Calculated properties

When BGd₂Si in Amm2 is calculated with r2SCAN meta-GGA, the density is 7.45 g/cc, the decomposition energy ΔEd (compound minus competing phases) is 143 meV per atom, the cohesive energy Ec is 5.29 eV per atom and the N(EF) is 0.24 per eV per atom.

We ran DFT (PBEsol) on Ru2Ir in P63/mmc and found that its density is 16.06 g/cc and its N(EF) is 1.02 per eV per atom.

When N₆NbSc₅ in C2/m is calculated with r2SCAN meta-GGA, the density is 4.99 g/cc, the decomposition energy ΔEd (compound minus competing phases) is 23 meV per atom, the cohesive energy Ec is 6.66 eV per atom and the N(EF) is 0.22 per eV per atom.

We ran r2SCAN meta-GGA on TiNb3 in P2/m and found that its density is 7.63 g/cc, its decomposition energy ΔEd (compound minus competing phases) is 21 meV per atom, its cohesive energy Ec is 5.98 eV per atom and its N(EF) is 1.42 per eV per atom.

When C₃Hf₂W in R-3m is calculated with r2SCAN meta-GGA, the density is 13.72 g/cc, the decomposition energy ΔEd (compound minus competing phases) is 113 meV per atom, the cohesive energy Ec is 7.93 eV per atom and the N(EF) is 0.12 per eV per atom.

We ran DFT (PBEsol) on FeInSc₆Te in P-6 and found that its density is 4.96 g/cc, its decomposition energy ΔEd (compound minus competing phases) is 7 meV per atom and its N(EF) is 1.00 per eV per atom.

When Ba₁₃La₂O₄₈Ti₁₆ in R3m is calculated with r2SCAN meta-GGA, the density is 5.86 g/cc, the decomposition energy ΔEd (compound minus competing phases) is 16 meV per atom and the cohesive energy Ec is 6.53 eV per atom.

We ran r2SCAN meta-GGA on CoLaN in P4₂/mmc and found that its density is 7.05 g/cc, its decomposition energy ΔEd (compound minus competing phases) is 172 meV per atom, its cohesive energy Ec is 5.33 eV per atom and its N(EF) is 0.26 per eV per atom.

When CuMgSb in I-4c2 is calculated with r2SCAN meta-GGA, the density is 5.90 g/cc, the decomposition energy ΔEd (compound minus competing phases) is 59 meV per atom and the cohesive energy Ec is 3.00 eV per atom.

We ran revTPSS on YCo4Ga in Cmmm and found that its density is 7.85 g/cc and its N(EF) is 1.05 per eV per atom.

When GaGd₃O₆ in Cmc2₁ is calculated with r2SCAN meta-GGA, the density is 7.64 g/cc, the decomposition energy ΔEd (compound minus competing phases) is -9 meV per atom and the cohesive energy Ec is 6.54 eV per atom.

We ran r2SCAN+U on chromium(III) oxide (Cr₂O₃) in Pbcn and found that its density is 5.36 g/cc and its decomposition energy ΔEd (compound minus competing phases) is 50 meV per atom. Measurements on Cr2O3 (R-3c) find a density of 5.21 g/cm³ (specific gravity).

We ran r2SCAN meta-GGA on CaPb5 in Cmmm and found that its density is 9.78 g/cc, its decomposition energy ΔEd (compound minus competing phases) is 50 meV per atom, its cohesive energy Ec is 2.92 eV per atom and its N(EF) is 0.47 per eV per atom.

We ran DFT (PBEsol) on Cu₃Ga in I4/mmm and found that its density is 9.00 g/cc, its decomposition energy ΔEd (compound minus competing phases) is 7 meV per atom and its N(EF) is 0.30 per eV per atom.

We ran optB86b-vdW on GaPt₃Zn₂ in Pmmm and found that its density is 15.02 g/cc and its N(EF) is 0.221 per eV per atom.

We ran r2SCAN meta-GGA on CaGePt in P2₁3 and found that its density is 7.60 g/cc, its decomposition energy ΔEd (compound minus competing phases) is 37 meV per atom, its cohesive energy Ec is 4.82 eV per atom and its N(EF) is 0.191 per eV per atom.

We ran r2SCAN meta-GGA on dysprosium tantalate (DyTaO₄) in P2/c and found that its density is 9.24 g/cc and its decomposition energy ΔEd (compound minus competing phases) is -71 meV per atom.

When MgTe2 in Pbca is calculated with r2SCAN+rVV10, the density is 5.24 g/cc, the decomposition energy ΔEd (compound minus competing phases) is 24 meV per atom and the cohesive energy Ec is 2.97 eV per atom.

When ordered In₀.₈Ga₀.₂Pb in P4/m is calculated with r2SCAN meta-GGA, the density is 9.23 g/cc, the cohesive energy Ec is 2.61 eV per atom and the N(EF) is 0.44 per eV per atom.

We ran r2SCAN meta-GGA on AsRhTe in P2₁3 and found that its density is 8.50 g/cc, its decomposition energy ΔEd (compound minus competing phases) is 8 meV per atom and its cohesive energy Ec is 4.08 eV per atom. Experimentally, AsRhTe (pyrite-type derivative) has a density of 8.66 g/cm³ (298 K, X-ray density).

When YB4 in P4/mbm is calculated with r2SCAN meta-GGA, the density is 4.33 g/cc, the decomposition energy ΔEd (compound minus competing phases) is -115 meV per atom, the cohesive energy Ec is 6.44 eV per atom and the N(EF) is 0.10 per eV per atom. In the lab, it shows a density of 4.32 g/cm³ (tetragonal, calculated from the unit cell).

When rock-salt SnSe in Fm-3m is calculated with r2SCAN+rVV10, the density is 6.12 g/cc and the N(EF) is 0.013 per eV per atom. In the lab, SnSe (orthorhombic, Pnma) shows a density of 6.18 g/cm³.

When CaO₆Ru₂ in P-31m is calculated with r2SCAN meta-GGA, the density is 4.93 g/cc, the decomposition energy ΔEd (compound minus competing phases) is -43 meV per atom and the cohesive energy Ec is 5.18 eV per atom.

We ran r2SCAN+rVV10 on PSbSnZn in Cc and found that its density is 5.31 g/cc, its decomposition energy ΔEd (compound minus competing phases) is 24 meV per atom and its cohesive energy Ec is 3.02 eV per atom.

We ran r2SCAN+rVV10 on As2Se5 in Ama2 and found that its density is 4.42 g/cc, its decomposition energy ΔEd (compound minus competing phases) is 36 meV per atom and its cohesive energy Ec is 2.87 eV per atom. As measured, As2Se5 (amorphous, glass) has a density of 4.53 g/cm³.

When trinickel phosphide (Ni₃P) in Pnma is calculated with r2SCAN meta-GGA, the density is 7.93 g/cc, the decomposition energy ΔEd (compound minus competing phases) is 20 meV per atom, the cohesive energy Ec is 4.75 eV per atom and the N(EF) is 0.56 per eV per atom. Experiment gives Ni3P (I-4) a density of 7.9 g/cm³ (pycnometry).

We ran r2SCAN meta-GGA on CoCuHf₂Sn₂ in I-42d and found that its density is 10.44 g/cc, its decomposition energy ΔEd (compound minus competing phases) is -70 meV per atom and its cohesive energy Ec is 5.09 eV per atom.

We ran r2SCAN+rVV10 on Zn2SnGeP4 in I-4 and found that its density is 4.40 g/cc, its decomposition energy ΔEd (compound minus competing phases) is 7 meV per atom and its cohesive energy Ec is 3.40 eV per atom.

When Y2SnTe4 in P4/mmm is calculated with r2SCAN+rVV10, the density is 5.71 g/cc, the decomposition energy ΔEd (compound minus competing phases) is 178 meV per atom, the cohesive energy Ec is 4.27 eV per atom and the N(EF) is 0.20 per eV per atom.

We ran r2SCAN+rVV10 on As₄Hg₃O₈ in P2₁/c and found that its density is 6.17 g/cc, its decomposition energy ΔEd (compound minus competing phases) is 96 meV per atom and its cohesive energy Ec is 3.45 eV per atom.

When InPd₆Zr in Fm-3m is calculated with r2SCAN meta-GGA, the density is 10.98 g/cc, the cohesive energy Ec is 4.75 eV per atom and the N(EF) is 0.258 per eV per atom.

We ran DFT (PBEsol) on BSZr₂ MAX phase and found that its density is 5.85 g/cc, its decomposition energy ΔEd (compound minus competing phases) is 30 meV per atom and its N(EF) is 0.48 per eV per atom.